Computed values

According to r2SCAN+D3(BJ), Ga2AlN3 (space group Cm) has a static relative permittivity of 9.1.
According to DFT-PBEsol, chlorine-site tellurium (site 3 of 3) in Na4AgCl5 (space group C2/m) (1 out of 15) has a net spin magnetisation per cell of 1 μ_B and a largest on-site spin moment of 0.424 μ_B.
According to DFT-HSE06, sulfur-site antimony in MnS (space group R-3m) (1 out of 14) (remark: doubtful: the moment doesn't fit the electron count, so bands are partly filled on this k-mesh) has a computed largest energy gap near the Fermi level of 1.513 eV, a computed occupied-unoccupied gap of 0.000 eV, a net spin magnetisation per cell of 0.500 μ_B and a largest on-site spin moment of 4.359 μ_B.
At the DFT-PBEsol level, the (10-10) surface plane of ZrN (space group P6_3/mmc) (d_slab = 5.5 Å) shows a γ_surf of 2.27 J m⁻².
At the DFT-PBE level, the (001) surface of Zr2Ag (space group I4/mmm) (12.1 Å film) shows a mean nearest-neighbor separation of 3.010 angstrom, a separation of the film's two opposite outermost atomic planes of 9.840 angstrom and a shortest interatomic distance d_min of 3.002 angstrom.
At the revPBE level, the (0001) surface plane of hcp Tc (space group P6_3/mmc) (d_slab = 13.2 Å) shows a D(E) averaged from about 0.2 eV below to about 0.2 eV above EF of 0.804 states/eV per atom.
At the DFT-PBEsol level, Mg2SnZnO4 (space group Cmmm) shows a cell volume per atom of 11.4 Å³ per atom.
According to PBE+D4, the (010) surface of Na2LiN3O6 (space group Imm2) (5.1 Å film) (remark: doubtful: it includes the strain energy of another functional's geometry) has a γ_surf of 0.28 J m⁻².
At the DFT-PBE level, CdHg2ZnTe4 (space group Pmm2) shows a unit cell dimension a of 4.600 angstrom, a cell parameter along the b axis of 9.239 angstrom and a unit cell dimension c of 6.547 angstrom.
According to DFT-PBE, the (001) surface plane of HfTiN2 (space group Pmmn) (d_slab = 10.5 Å) has a WF of 3.73 eV.
According to DFT-PBE, Cs2PbSnCl6 (space group P4/m) (remark: doubtful: it includes the strain energy of another functional's geometry) has a ΔEf of -1.53 eV/atom.
According to DFT-r2SCAN, the (010) surface plane of InGaAlAs3 (space group Imm2) (d_slab = 6.2 Å) has a valence band maximum below the vacuum level of 5.24 eV.
According to PET-OMat-S (machine-learned potential), FeCu5PtNi (space group Amm2) has a Voigt–Reuss–Hill shear modulus of 55.79 GPa, a modulus of elasticity (Hill average) of 149.9 GPa, a maximum phonon frequency at Γ (simulation cell) of 251.2 cm^-1, an energy of mixing ΔE_mix (reference states: Fe6PtNi and Cu6PtNi, both in space group P-6m2) of 25.36 meV/atom, a Hill-averaged Poisson ratio of 0.343 and a longitudinal sound velocity vl (polycrystalline) of 4.701 km/s.
According to PET-OMat-S (machine-learned potential), Ba substituting for Y in LaYAl2O6 (space group R32) (1 in 4) has an energy of substitution of 3.31 eV.
According to DFT-r2SCAN, the (110) surface of chalcopyrite CdGeAs2 (space group I-42d) (8.4 Å film) has a mean nearest-neighbor separation of 2.462 angstrom, a separation of the film's two opposite outermost atomic planes of 7.335 angstrom and a shortest interatomic distance d_min of 2.329 angstrom.
According to DFT-PBEsol, Li4Br3Cl (space group Pm-3m) has a calculated density of 3.317 g/cm^3, a mean nearest-neighbor separation of 2.666 angstrom, a unit cell dimension a of 5.333 angstrom, a mean separation ⟨d⟩ between bromine and its 6 closest neighbors of 2.666 angstrom and a mean separation ⟨d⟩ between chlorine and its 6 closest neighbors of 2.666 angstrom.
At the DFT-r2SCAN level, N substituting for C (next to 4 Si) in TiSi2C3 (space group P63mc) (16.7% N) (remark: doubtful: the moment doesn't fit the electron count, so bands are partly filled on this k-mesh) shows a net spin magnetisation per cell of 0.712 μ_B and a largest on-site spin moment of 0.302 μ_B.
At the DFT-PBEsol level, neutral interstitial carbon in bct Sn (space group I4/mmm) (supercell size: 32 atoms) (remark: doubtful: the k-mesh, or the interpolation on it, may be too coarse) shows a D(E) averaged from about 0.4 eV below to about 0.4 eV above EF of 0.559 states/eV per atom.
According to RPBE, a (100) film of RuO2 (about 11 Å thick) has a D(E) averaged from about 0.2 eV below to about 0.2 eV above EF of 0.582 states/eV per atom.
At the DFT-PBE level, a neutral Li vacancy in LiC (space group Immm) (under -1% of biaxial strain in the (001) plane, 64-atom cell) shows an average outward displacement of the defect's nearest neighbors of 0.104 angstrom and a largest displacement magnitude among host-lattice atoms of 0.260 angstrom.
At the DFT-PBE level, the (11-20) surface plane of Ga3PAsSb (space group P3m1) (d_slab = 4.1 Å) shows a γ_surf of 0.38 J m⁻².
At the DFT (LDA) level, the (11-20) surface of wurtzite ZnSe (space group P63mc) (6.0 Å film) shows an electron affinity (EA) of 3.48 eV. As measured, ZnSe (F-43m) has an electron affinity of 4.09 eV (300 K).
According to SevenNet-0 (machine-learned potential), In3Ag (space group I4/mmm) (remark: doubtful: the cell and its end members may not have kept one structure) has a ΔE_mix vs. I4/mmm In and I4/mmm Ag of 44.99 meV/atom.
At the MACE-MPA-0 (machine-learned potential) level, a neutral V vacancy in VZn3 (space group Pm-3m) (32-atom cell, V-rich) shows a ΔEf of 0.83 eV.